DFT results

When the gas-phase reaction BH2(NEtMe) → BH2 + NEtMe is calculated with PBE0-D3(BJ), the B-N distance to the leaving ligand in the reactant is 1.384 Å, the total Wiberg-Mayer bond order to the leaving ligand is 1.46, the relaxed force constant of the bond that breaks is 691 N/m, the Bader charge on the leaving ligand in the reactant is -0.69 e and the electronic dissociation energy to unrelaxed fragments is 575 kJ/mol.

When the gas-phase reaction BCl2(NHiPr) → BCl2 + NHiPr is calculated with PBE0-D3(BJ), the B-N distance to the leaving ligand in the reactant is 1.382 Å, the total Wiberg-Mayer bond order to the leaving ligand is 1.34, the relaxed force constant of the bond that breaks is 689 N/m, the Bader charge on the leaving ligand in the reactant is -0.68 e and the electronic dissociation energy to unrelaxed fragments is 567 kJ/mol.